Computed values

## Cd2OTe (space group I-42d, tetragonal)
TM results
remark: doubtful: it includes the strain energy of another functional's geometry
E_form: -0.63 eV per atom

## HfTiW2As4 (space group Cm, monoclinic)
LAK results
remark: doubtful: it includes the strain energy of another functional's geometry
E_form: -0.37 eV per atom

## ScSbTe3 (space group Pnma, orthorhombic)
r2SCAN results
E_form: -0.78 eV per atom

## H2V2O5 (space group C2/m)
PBEsol results
E_form: -1.96 eV per atom

## Pt7Sn3 (space group C2/m, monoclinic)
rMS-RPBEl results
remark: doubtful: it includes the strain energy of another functional's geometry
E_form: -0.37 eV per atom

## Sc2PTe2 (space group R-3m, rhombohedral), two-dimensional (2D) nanosheet, 1 ML
LDA results
remark: doubtful: it includes the strain energy of another functional's geometry
E_form: -1.11 eV per atom

## Rb2SrZn2S4 (space group C2/m, monoclinic)
MACE-MPA-0 (machine-learned potential) results
E_form: -1.24 eV per atom

## Ir3Co11 (space group P-6m2)
r2SCAN results
E_form: 0.05 eV per atom

## AgIn2Te3I (space group Cm, monoclinic)
HSE06 results
remark: doubtful: it includes the strain energy of another functional's geometry
E_form: -0.47 eV per atom

## MgSc4PdCu2 (space group R-3m, rhombohedral)
HSE06 results
remark: doubtful: it includes the strain energy of another functional's geometry
E_form: -0.39 eV per atom

## Ba3MnN3 (space group P63/m, hexagonal)
r2SCAN results
E_form: -0.83 eV per atom

## Sn2Si3Ge (space group P21, monoclinic)
mBEEF results
remark: doubtful: it includes the strain energy of another functional's geometry
E_form: 0.30 eV per atom